Calculated properties

YGa2 (P6/mmm), (10-11) surface by r2SCAN => work function 4.09 eV
TiAlAsO$_6$ (P4$_2$nm) by HSE06 => energy of formation -2.40 eV per atom